First-principles data

formula  symmetry  case  method  strain energy per atom [meV per atom]  axial stress under uniaxial loading (tensile positive) [GPa]
ZnCd₄S₄Se  P1  -0.5% [010] uniaxial strain  PET-OMAD-S (machine-learned potential)  0.107  -0.274